Calculated properties

| Compound | Space group | Theory | Computed electronic band gap [eV] |
|---|---|---|---|
| MnLi₆Br₈ | Fm3̄m | r2SCAN+U | 4.2 |